Computed values

At the PBEsol ΔSCF on HSE06+D3(BJ) geometries level, an O atom (bonded to 4 Hf at 2.11 to 2.27 Å; 2.6 Å from the defect's centre; 5.0 Å into the amorphous HfO2 from the interface) at an O vacancy (charge 0; 6.4 Å into the amorphous HfO2 from the interface) in a stack of amorphous HfO₂ film on a monolayer of WSe₂ (remark: atoms' shifts narrowly missed their lab check; one small model of the interface) shows an O 1s chemical shift from the average binding energy in the bulk-like region of the amorphous HfO₂ in the absence of the defect of 0.24 eV, an initial-state component of the O 1s binding-energy shift, referenced to the average peak position inside the pristine a-HfO₂ of 0.35 eV and an O 1s CLS, screening part (ref. mean line inside defect-free a-HfO₂) of -0.11 eV.
At the rev-vdW-DF2 level, PtF₆* on Si-terminated PtSi(011) (b < a < c) at a preadsorbed Cl coverage of 5.7 nm⁻² (supercell area of 1.58 nm²) (remark: the surface itself rearranges; the layer rearranges into a higher form than its reference, and a lower one may exist; an adsorbed state may be short-lived) shows a smallest bond length between F of the adsorbate and Si of the surface of 1.68 Å and a max. Pt-F bond length (adsorbate) of 2.16 Å.
At the r²SCAN-D4/SMD//B3LYP-D4 level, the aqueous cleavage of the Si-N bond of Si(NHSiH3)2(OH)-NHSiH3 (a cluster model of silicon nitride) by water (helped by acetic acid) (3 further explicit waters, etchant at 1 mol/L, associative path) (remark: this method missed its lab check; the change with temperature is unreliable; ωB97M-V's Si-N barriers are far below those from measured etch rates) shows a log10 of the per-bond transition state theory rate in s⁻¹ at 80 °C in 1 M etchant of 2.8.
At the HSE06 level, Rh on In's site in bixbyite In2O3 (Ia-3) (on the In site with 6 O neighbours at a mean 2.18 Å, net spin 1 μB at charge +1 and 0 μB at charge 0) shows a mass-weighted structural difference ΔQ = (Σ m_i ΔR_i²)^½ between charge states +1 and 0 of 1.31 amu^½ Å and a largest single-atom relaxation between charge states +1 and 0 of 0.09 Å.
At the r²SCAN+rVV10 level, the reaction In(CH3)3(g) → In(CH3)2* + CH3* (dissociative adsorption) at two neighbouring rebonded atoms at a step's foot (bare Si and bare Si) on otherwise H-terminated Si(001)-(2×1) with rebonded SB steps (4.73 nm² supercell) (remark: this method missed its lab check on barriers; a barrierless path may exist; a lower path may exist) shows an activation energy with respect to the adsorbed reactant of 0.31 eV, a transition-state energy relative to the separated reactants of -0.50 eV, a backward reaction barrier of 2.79 eV and an overall activation energy, largest rise from any state to a later one of 0.31 eV.
At the harmonic transition-state theory on r²SCAN+rVV10//rev-vdW-DF2 level, Rh(hfac)(CO)₂(ads) → Rh(CF₃C(O)CC(CF₃)O)(CO)₂(ads) + H(ads) on Rh(111) bearing 4.5 C₂H₅ per square nanometre (1.57 nm² cell, hfac: hexafluoroacetylacetonate) (remark: the same calculation in rev-vdW-DF2 missed its lab check on clean surfaces' barriers; the barrier may be too high, as the path starts above the reactants' lowest state; the slab's lower magnetic state isn't used; may be too fast, as any rise to the separated fragments isn't counted) shows a log10 of the forward rate constant in s⁻¹ at 200 °C of -1.4, a log10 of the forward rate constant in s⁻¹ at 300 °C of 0.9, a log10 of the forward rate constant in s⁻¹ at 400 °C of 2.6 and a log10 of the reactive sticking probability at 300 °C, assuming no blocking by the layer of 0.0.
At the optB88-vdW//rev-vdW-DF2 level, the reaction Co(iPr-amd)2* → Co(iPr-amd)* + iPr-amd* on Co/Si-terminated CoSi(100) precovered with 10.2 H per nm² (1.56 nm² cell, iPr-amd: N,N'-diisopropylacetamidinate) (remark: the same calculation in rev-vdW-DF2 missed its lab check on clean surfaces' barriers; the clean surface was searched harder than the layer; only an estimate, as no saddle converged; the clean surface's value is doubtful; it binds differently on the clean surface) shows a transition-state energy relative to that on the clean surface, both referenced to the gas phase of 2.04 eV.
According to r²SCAN+rVV10, a 5-layer stack of MoSe2 in AbA BcB CaC AbA CaC stacking (sites lettered from the bottom, anions in capitals) has a lattice const. (fixed to the 1L value) of 3.302 Å, a ΔV (top vacuum − bottom vacuum) of -99.3 mV and a vertical 2D polarization (up is positive) of -0.879 pC/m.
According to PBEsol on r²SCAN geometries, Zn on W's site in amorphous Ni55W45 (mean over sites) (remark: not checked against measurements; a learned potential made the glass; only 1 site gave a value) has an E_sub (vs. bulk Zn and bulk W) of 0.35 eV.
According to harmonic transition-state theory on rev-vdW-DF2, the reaction SiH2I2* → SiHI2* + H* on Si-terminated NbSi2(10-12) precovered with 5.2 I per nm² (1.53 nm² cell) (remark: this method missed its lab check on clean surfaces' barriers; the surface itself rearranges) has a log10 of the forward rate constant in s⁻¹ at 200 °C of 5.5, a log10 of the forward rate constant in s⁻¹ at 300 °C of 6.7, a log10 of the forward rate constant in s⁻¹ at 400 °C of 7.5 and a log10 of the reverse reaction rate per site in s⁻¹ at unit coverages and 300 °C of 5.3.
According to LDA, wz-AlN:In,Gd with 8.33% In and 8.33% Gd as percentages of all cation sites (zero stress, one Al₄₀In₄Gd₄N₄₈ special quasirandom structure (SQS), single-domain) (remark: not checked against measurements) has a piezoelectric coefficient e33 of 1.60 C/m², a piezoelectric coefficient e31 of -0.65 C/m², a piezoelectric coefficient e15 of -0.41 C/m² and an e31,f of -1.23 C/m².
According to r2SCAN, a Ti atom occupying an Al lattice site in cubic aluminum arsenide (total magnetization (μB): 0 for q = +1, 1 for q = 0) (remark: such energies were too low in their lab check) has a vertical emission energy for radiative capture of an electron by the defect in charge state +1 of 0.91 eV, a vertical photoionisation energy for electron release from charge state 0 of 1.21 eV, a vertical emission energy for recombination of a valence band hole with the defect in charge state 0 of 0.60 eV and an E_opt (vertical), hole photoionization to the valence band from charge +1 of 0.90 eV.